formula; space group; system; theory; remark; result
Sc4Al3N7; R-3m; +2% biaxial strain in the (0001) plane, other dimensions held; MACE-MPA-0+D3(BJ) (machine-learned potential); -; "E_strain 13.94 meV atom⁻¹; average in-plane stress (σxx + σyy)/2 (tensile > 0) 10.76 GPa"
CdPbSeTe; R3m; biaxial ε∥ = -1.5%, (0001) plane; RPBE; -; "E_strain 2.597 meV atom⁻¹; average in-plane stress (σxx + σyy)/2 (tensile > 0) -0.944 GPa"
Y6ScGaN8; C2/m; +3% uniaxial strain along [010]; PET-OMat-S+D3(BJ) (machine-learned potential); -; "E_strain 9.272 meV atom⁻¹; σ_uniaxial (tensile > 0) 6.987 GPa"
InTe; P6̄m2; biaxial ε∥ = +1.5%, (0001) plane; PBE+D4; -; "E_strain 2.600 meV atom⁻¹; average in-plane stress (σxx + σyy)/2 (tensile > 0) 0.703 GPa"
AlGa₅In₂N₈; Cm; biaxial ε∥ = +4.5%, (100) plane; GFN1-xTB (tight binding); -; "E_strain 29.55 meV atom⁻¹; average in-plane stress (σxx + σyy)/2 (tensile > 0) 7.121 GPa"
murashkoite (FeP); -; biaxial ε∥ = -3%, (010) plane; PET-OMat-S (machine-learned potential); -; "E_strain 18.79 meV atom⁻¹; average in-plane stress (σxx + σyy)/2 (tensile > 0) -7.655 GPa"
LiSbSe₂; -; nanosheet, -1% in-plane biaxial strain; MACE-MPA-0+D3(BJ) (machine-learned potential); -; "E_strain 1.543 meV atom⁻¹; mean in-plane stress (σxx + σyy)/2 (negative in compression) -1.237 N/m"
AlFeLa₂O₆; R3̄; biaxial ε∥ = -0.75%, (0001) plane; CHGNet 0.3.0 (machine-learned potential); not the ground state; "E_strain 1.344 meV atom⁻¹; average in-plane stress (σxx + σyy)/2 (tensile > 0) -2.391 GPa"
AlGa₂PAs₂; P3m1; biaxial ε∥ = +0.75%, (112̄0) plane; MACE-MPA-0 (machine-learned potential); -; "E_strain 1.170 meV atom⁻¹; average in-plane stress (σxx + σyy)/2 (tensile > 0) 1.099 GPa"
PbSi₇C₈; P3m1; uniaxial strain ∥ [0001]: -2%; MACE-MPA-0 (machine-learned potential); -; "E_strain 5.963 meV atom⁻¹; σ_uniaxial (tensile > 0) -8.401 GPa"
B₄P₂AsSb; Pmm2; uniaxial [001] strain of +2%, laterally clamped; GFN1-xTB (tight binding); -; "E_strain 4.296 meV atom⁻¹; σ_uniaxial (tensile > 0) 5.128 GPa"
ordered Nb₀.₅Ta₀.₅Al₃; C2/m; biaxial ε∥ = -2%, (001) plane; PET-OMat-S (machine-learned potential); -; "E_strain 10.65 meV atom⁻¹; average in-plane stress (σxx + σyy)/2 (tensile > 0) -5.581 GPa"